Simulation summary

According to HSE06 ΔSCF on r2SCAN+rVV10 geometries, a surface O atom (bonded to H and 2 Al, and to Al of the adsorbate; donating 2 H bonds to O; 0.1 Å above the adsorbate-free surface's top heavy atom) beside intact adsorbed Al(OMe)3 on hydroxylated (0001) surface of α-Al2O3 with a bridging OH density of 15.3 nm⁻² (surface coverage 0.73 nm⁻²) (remark: its lab check passed, but had no case like this) has an O 1s core-level binding energy (CLBE, from the surface's pre-adsorption vacuum level, aligned to one measured peak) of 536.75 eV and an O 1s binding energy shift relative to the substrate peak of 2.59 eV. According to HSE06 ΔSCF on r2SCAN+rVV10 geometries, a surface O atom (bonded to H and 2 Ti; 1.2 Å below the adsorbate-free surface's top heavy atom) beside intact adsorbed Hf(OMe)4 on OH-terminated anatase TiO2(001) (4.7 terminal OH nm⁻²) (surface coverage 0.78 nm⁻²) (remark: its lab check passed, but had no case like this; the real surface's full reconstruction is left out) has an O 1s core-level binding energy (CLBE, from the surface's pre-adsorption vacuum level, aligned to one measured peak) of 536.92 eV and an O 1s binding energy shift relative to the substrate peak of 1.17 eV. At the r2SCAN ΔSCF on r2SCAN+rVV10 geometries level, a surface O atom (bonded to 2 Hf, and to Hf of the adsorbate; 1.0 Å below the adsorbate-free surface's top heavy atom) beside reacted Hf(NMe2)4 (split into C6H19HfN3 (with H from the slab, on Hf and O) and C2H7N (with H from the slab, with no bond to the surface)) on hydroxyl-covered m-HfO2(-111) with terminal OH at 2.3/nm², bridging OH at 2.3/nm² and H2O at 2.3/nm² (surface coverage 0.76 nm⁻²) (remark: its lab check passed, but had no case like this; other products may be lower) shows an O 1s core-level binding energy (CLBE, from the surface's pre-adsorption vacuum level, aligned to one measured peak) of 534.63 eV, an O 1s binding energy shift relative to the substrate peak of -0.11 eV, an O 1s XPS shift due to initial-state effects, measured from the substrate's own peak of -0.16 eV and a final-state component of the O 1s CLS (referenced to the substrate line) of 0.05 eV. At the HSE06 ΔSCF on r2SCAN+rVV10 geometries level, a surface O atom (bonded to Ga and In, and to Hf of the adsorbate; 0.4 Å below the adsorbate-free surface's top heavy atom) beside the adsorbed product of the step O-H* + O-Hf(NEtMe)3* → (O)2Hf(NEtMe)2* + HNEtMe (earlier: Hf(NEtMe)4 binds at O-H and loses NEtMe as HNEtMe) on am-InGaZnO4 with a surface OH concentration of 6.9 per nm² (surface coverage 0.86 nm⁻²) (remark: its lab check passed, but had no case like this; one small patch, and a learned potential made the glass; the surface is metastable, as it has a lower form; the product may have lower forms) shows an O 1s core-level binding energy (CLBE, from the surface's pre-adsorption vacuum level, aligned to one measured peak) of 535.22 eV and an O 1s binding energy shift relative to the substrate peak of 0.69 eV. At the HSE06 ΔSCF on r2SCAN+rVV10 geometries level, a surface O atom (bonded to Cu, and to C and Ga of the adsorbate; 1.1 Å above the adsorbate-free surface's top heavy atom) beside reacted GaMe3 (split into C2H6Ga (on O) and CH3O (with O from the slab, with no bond to the surface)) on pristine Cu2O(111) (surface coverage 0.81 nm⁻²) (remark: its lab check passed, but had no case like this; another termination may be more stable; the surface is metastable, as it has a lower form; includes a rearrangement of the slab; other products may be lower) shows an O 1s core-level binding energy (CLBE, from the surface's pre-adsorption vacuum level, aligned to one measured peak) of 536.52 eV and an O 1s binding energy shift relative to the substrate peak of 0.85 eV. According to PBEsol ΔSCF on r2SCAN+rVV10 geometries, a surface O atom (bonded to Zr, and to Si of the adsorbate; accepting an H bond from O; 0.3 Å below the adsorbate-free surface's top heavy atom) beside the adsorbed product of the step O-H* + SiH3(NiPr2) → O-SiH3* + HNiPr2 on hydroxyl-covered m-ZrO2(-111) with terminal OH at 2.3/nm², bridging OH at 2.3/nm² and H2O at 2.3/nm² (surface coverage 0.75 nm⁻²) (remark: its lab check passed, but had no case like this; the product may have lower forms) has an O 1s core-level binding energy (CLBE, from the surface's pre-adsorption vacuum level, aligned to one measured peak) of 535.60 eV and an O 1s binding energy shift relative to the substrate peak of 0.94 eV. According to PBEsol ΔSCF on r2SCAN+rVV10 geometries, a surface O atom (bonded to 2 H and Zn; donating 2 H bonds to O; 0.7 Å above the adsorbate-free surface's top heavy atom) beside intact adsorbed Mo(CO)6 on (0001) face of wurtzite-structure ZnO after hydroxylation, carrying 5.6 OH bridges per nm² (surface coverage 0.92 nm⁻²) (remark: its lab check passed, but had no case like this; the slab has an unscreened polarization field; the slab's own field lowers the top's lines by roughly 0.2 eV against the substrate's; a bond of the surface opens) has an O 1s core-level binding energy (CLBE, from the surface's pre-adsorption vacuum level, aligned to one measured peak) of 536.01 eV and an O 1s binding energy shift relative to the substrate peak of 2.49 eV. According to HSE06 ΔSCF on r2SCAN+rVV10 geometries, a surface O atom (bonded to 2 Ta; 1.9 Å below the adsorbate-free surface's top heavy atom) beside the adsorbed product of the step O-H* + TaCl5 → O-TaCl4* + HCl on am-Ta2O5 with a surface OH concentration of 4.7 per nm² (surface coverage 0.79 nm⁻²) (remark: its lab check passed, but had no case like this; one small patch, and a learned potential made the glass; the surface is metastable, as it has a lower form; the product may have lower forms) has an O 1s core-level binding energy (CLBE, from the surface's pre-adsorption vacuum level, aligned to one measured peak) of 534.67 eV and an O 1s binding energy shift relative to the substrate peak of -0.65 eV. At the r2SCAN ΔSCF on r2SCAN+rVV10 geometries level, an O atom (bonded to H and C, and to Mo of the surface) of intact adsorbed 2,2,6,6-tetramethyl-3,5-heptanedione (enol) on clean Mo(110) surface (surface coverage 0.65 nm⁻²) (remark: its lab check passed, but had no case like this) shows an O 1s core-level binding energy relative to EF (calibrated against one experimental peak) of 533.59 eV. At the r2SCAN ΔSCF on r2SCAN+rVV10 geometries level, an O atom (in C4H12NO3Si; bonded to O and C; accepting an H bond from O) of the adsorbed product of the step O-SiH2(NEt2)* + O3 → O-SiH2(NEtCHMe-OOOH)* (earlier: SiH2(NEt2)2 binds at O-H and loses NEt2 as HNEt2) on α-cristobalite SiO2(101) with 4.9 single silanols per nm² (coverage 0.61 per nm²) (remark: its lab check passed, but had no case like this; the product may have lower forms; less sure, as electrons probably drifted into a level that the hole pulls down) shows an O 1s core-level binding energy (CLBE, from the surface's pre-adsorption vacuum level, aligned to one measured peak) of 539.04 eV, an O 1s binding energy shift relative to the substrate peak of 1.06 eV and a final-state component of the O 1s CLS (referenced to the substrate line) of -0.79 eV. At the r2SCAN ΔSCF on r2SCAN+rVV10 geometries level, a surface O atom (bonded to H and In, and to Hf of the adsorbate; 0.5 Å above the adsorbate-free surface's top heavy atom) beside reacted Hf(NMe2)4 (turned into C8H25HfN4 (with H from the slab, on In and O)) on hydroxylated (111) surface of bixbyite-type In2O3 with a bridging OH coverage of 3.4 nm⁻² (surface coverage 0.56 nm⁻²) (remark: its lab check passed, but had no case like this; other products may be lower) shows an O 1s core-level binding energy (CLBE, from the surface's pre-adsorption vacuum level, aligned to one measured peak) of 535.63 eV, an O 1s binding energy shift relative to the substrate peak of 1.76 eV, an O 1s XPS shift due to initial-state effects, measured from the substrate's own peak of 0.63 eV and a final-state component of the O 1s CLS (referenced to the substrate line) of 1.13 eV. At the HSE06 ΔSCF on r2SCAN+rVV10 geometries level, an O atom (in C5H7O2; bonded to C, and to 2 Y of the surface) of reacted acetylacetone (enol) (split into C5H7O2 (on Y) and H (on O)) on clean Y2O3(111) (bixbyite, space group Ia-3) (surface coverage 0.52 nm⁻²) (remark: its lab check passed, but had no case like this; other products may be lower) shows an O 1s core-level binding energy (CLBE, from the surface's pre-adsorption vacuum level, aligned to one measured peak) of 536.54 eV and an O 1s binding energy shift relative to the substrate peak of 2.79 eV.